AuK2Cl4 (P4/mmm, no. 123) was studied in optB88-vdW, where its shear modulus (Hill average) equals 9.56 GPa, its Young's modulus (Hill average) equals 24.12 GPa, its elastic constant C11 equals 35.03 GPa, its elastic constant C12 equals 10.52 GPa, its elastic constant C13 equals 8.57 GPa and its elastic constant C33 equals 27.66 GPa.

Within rVV10, TlPN2 (Fd-3m) is found to have a shear modulus (Hill average) of 99.70 GPa, a Young's modulus (Hill average) of 251.0 GPa, an elastic constant C11 of 254.7 GPa, an elastic constant C12 of 133.0 GPa and an elastic constant C44 of 138.8 GPa.

Within PET-MAD-S 1.6+D3(BJ) (machine-learned potential), ZnCdGeSe4 (I-4, no. 82) is found to have a shear modulus (Hill average) of 20.20 GPa, a Young's modulus (Hill average) of 52.13 GPa, an elastic constant C11 of 63.78 GPa, an elastic constant C12 of 44.71 GPa, an elastic constant C13 of 27.79 GPa and an elastic constant C33 of 52.56 GPa.

Within GAM, KPN2 (Fd-3m, no. 227) is found to have a shear modulus (Hill average) of 110.2 GPa, a Young's modulus (Hill average) of 274.5 GPa, an elastic constant C11 of 263.2 GPa, an elastic constant C12 of 137.6 GPa and an elastic constant C44 of 160.7 GPa.

Within SevenNet-l3i5 (machine-learned potential), AgLiAsCl6 (C2, no. 5) is found to have a shear modulus (Hill average) of 4.40 GPa, a Young's modulus (Hill average) of 10.68 GPa, a Poisson's ratio (Hill average) of 0.214, a longitudinal speed of sound in a polycrystal of 2.189 km/s, a transverse speed of sound in a polycrystal of 1.321 km/s and an elastic Debye temperature of 140.8 K.

MgZr4SiC2 (P-6m2, no. 187) was studied in SevenNet-0 (machine-learned potential), where its shear modulus (Hill average) equals 37.30 GPa, its Young's modulus (Hill average) equals 99.73 GPa, its elastic constant C11 equals 170.1 GPa, its elastic constant C12 equals 79.72 GPa, its elastic constant C13 equals 76.54 GPa and its elastic constant C33 equals 124.5 GPa.

BeCd3Se2Te2 (Fmm2) was studied in MACE-MPA-0 (machine-learned potential), where its shear modulus (Hill average) equals 16.73 GPa, its Young's modulus (Hill average) equals 44.45 GPa, its highest zone-centre vibration of the computed cell equals 411.4 cm⁻¹, its energy of mixing from Be2SeTe and Cd2SeTe in the P-4m2 structure equals 27.34 meV/atom, its Poisson's ratio (Hill average) equals 0.328 and its longitudinal speed of sound in a polycrystal equals 3.484 km/s.

PtRbO6I (P312, no. 149) was studied in SevenNet-0 (machine-learned potential), where its shear modulus (Hill average) equals 18.35 GPa, its Young's modulus (Hill average) equals 48.56 GPa, its elastic constant C11 equals 110.3 GPa, its elastic constant C12 equals 64.19 GPa, its elastic constant C13 equals 19.20 GPa and its elastic constant C33 equals 46.91 GPa.

GaRu3 (I4/mmm, no. 139) was studied in MACE-MPA-0 (machine-learned potential), where its shear modulus (Hill average) equals 75.91 GPa, its Young's modulus (Hill average) equals 205.2 GPa, its elastic constant C11 equals 288.0 GPa, its elastic constant C12 equals 191.0 GPa, its elastic constant C13 equals 202.0 GPa and its elastic constant C33 equals 305.0 GPa.

Within PET-MAD-S 1.6 (machine-learned potential), Ag3NaCl3Br (P4/mmm, no. 123) is found to have a shear modulus (Hill average) of 10.20 GPa, a Young's modulus (Hill average) of 28.28 GPa, a highest zone-centre vibration of the computed cell of 204.8 cm⁻¹, an energy of mixing from Na4Cl3Br and Ag4Cl3Br in the Pm-3m structure of -4.589 meV/atom, a Poisson's ratio (Hill average) of 0.386 and a longitudinal speed of sound in a polycrystal of 3.338 km/s.

ZnPd2Cr (Fmmm, no. 69) was studied in MACE-MPA-0 (machine-learned potential), where its shear modulus (Hill average) equals 64.18 GPa, its Young's modulus (Hill average) equals 167.9 GPa, its highest zone-centre vibration of the computed cell equals 217.8 cm⁻¹, its Poisson's ratio (Hill average) equals 0.308, its longitudinal speed of sound in a polycrystal equals 5.012 km/s and its transverse speed of sound in a polycrystal equals 2.640 km/s.

Within Stillinger-Weber (force field), HgCdSTe (Pm, no. 6) is found to have a shear modulus (Hill average) of 20.91 GPa, a Young's modulus (Hill average) of 55.04 GPa, a highest zone-centre vibration of the computed cell of 350.5 cm⁻¹, a Poisson's ratio (Hill average) of 0.316, a longitudinal speed of sound in a polycrystal of 3.398 km/s and a transverse speed of sound in a polycrystal of 1.761 km/s.

Within PET-MAD-S 1.6 (machine-learned potential), PbGe6Si (P3m1, no. 156) is found to have a shear modulus (Hill average) of 32.11 GPa, a Young's modulus (Hill average) of 81.15 GPa, an elastic constant C11 of 100.7 GPa, an elastic constant C12 of 37.20 GPa, an elastic constant C13 of 29.55 GPa and an elastic constant C33 of 121.5 GPa.

Within PET-MAD-S 1.6+D3(BJ) (machine-learned potential), Fr2CsK3I6 (C2/m) is found to have a shear modulus (Hill average) of 6.27 GPa, a Young's modulus (Hill average) of 15.66 GPa, a Poisson's ratio (Hill average) of 0.249, a longitudinal speed of sound in a polycrystal of 2.182 km/s, a transverse speed of sound in a polycrystal of 1.262 km/s and an elastic Debye temperature of 112.3 K.

Within SevenNet-l3i5 (machine-learned potential), Fe2RuCo3Ga6 (C2/m) is found to have a shear modulus (Hill average) of 46.87 GPa, a Young's modulus (Hill average) of 128.0 GPa, a highest zone-centre vibration of the computed cell of 275.3 cm⁻¹, a Poisson's ratio (Hill average) of 0.366, a longitudinal speed of sound in a polycrystal of 5.000 km/s and a transverse speed of sound in a polycrystal of 2.300 km/s.

K2TlInI4 (P2/m) was studied in GGA-PBEsol, where its shear modulus (Hill average) equals 6.26 GPa, its Young's modulus (Hill average) equals 16.47 GPa, its Poisson's ratio (Hill average) equals 0.315, its longitudinal speed of sound in a polycrystal equals 2.276 km/s and its transverse speed of sound in a polycrystal equals 1.182 km/s.

Within PET-MAD-S 1.6 (machine-learned potential), SnZnZrCd (Pmmm, no. 47) is found to have a shear modulus (Hill average) of 40.81 GPa, a Young's modulus (Hill average) of 105.9 GPa, a Poisson's ratio (Hill average) of 0.297, a longitudinal speed of sound in a polycrystal of 4.177 km/s, a transverse speed of sound in a polycrystal of 2.245 km/s and an elastic Debye temperature of 275.5 K.

ordered Mg0.25Zn0.75Se (P-43m, no. 215) was studied in PET-OMat-S (machine-learned potential), where its shear modulus (Hill average) equals 24.08 GPa, its Young's modulus (Hill average) equals 62.72 GPa, its highest zone-centre vibration of the computed cell equals 287.1 cm⁻¹, its energy of mixing from ZnSe and MgSe in the F-43m structure equals 9.421 meV/atom, its Poisson's ratio (Hill average) equals 0.302 and its longitudinal speed of sound in a polycrystal equals 4.321 km/s.

Within MACE-MPA-0 (machine-learned potential), RbPN2 (Fd-3m, no. 227) is found to have a shear modulus (Hill average) of 105.3 GPa, a Young's modulus (Hill average) of 259.2 GPa, an elastic constant C11 of 241.4 GPa, an elastic constant C12 of 119.7 GPa, an elastic constant C44 of 152.1 GPa and a Poisson's ratio (Hill average) of 0.230.

AlB3SbAs3 (Cm) was studied in PET-OMat-S (machine-learned potential), where its shear modulus (Hill average) equals 67.36 GPa, its Young's modulus (Hill average) equals 163.1 GPa, its highest zone-centre vibration of the computed cell equals 633.7 cm⁻¹, its energy of mixing from AlB3As4 and AlB3Sb4 in the Cm structure equals 55.61 meV/atom, its Poisson's ratio (Hill average) equals 0.210 and its Vickers hardness (empirical estimate) equals 10.17 GPa.

AuCaSr2 (Amm2, no. 38) was studied in PET-OMat-S (machine-learned potential), where its shear modulus (Hill average) equals 9.88 GPa, its Young's modulus (Hill average) equals 25.44 GPa, its Poisson's ratio (Hill average) equals 0.287, its longitudinal speed of sound in a polycrystal equals 2.797 km/s, its transverse speed of sound in a polycrystal equals 1.529 km/s and its elastic Debye temperature equals 147.8 K.

BaSrF2 (R-3m) was studied in HSE, where its shear modulus (Hill average) equals 16.04 GPa, its Young's modulus (Hill average) equals 41.68 GPa, its elastic constant C11 equals 56.91 GPa, its elastic constant C12 equals 25.89 GPa, its elastic constant C13 equals 21.17 GPa and its elastic constant C33 equals 60.75 GPa.

InK2CsCl6 (R3, no. 146) was studied in GGA-PBEsol, where its shear modulus (Hill average) equals 5.23 GPa, its Young's modulus (Hill average) equals 14.12 GPa, its elastic constant C11 equals 24.62 GPa, its elastic constant C12 equals 15.16 GPa and its elastic constant C13 equals 11.90 GPa.

TiTa2Mo5 (I4/mmm) was studied in EAM (force field), where its shear modulus (Hill average) equals 96.29 GPa, its Young's modulus (Hill average) equals 252.6 GPa, its elastic constant C11 equals 343.8 GPa, its elastic constant C12 equals 164.6 GPa, its elastic constant C13 equals 166.5 GPa and its elastic constant C33 equals 328.5 GPa.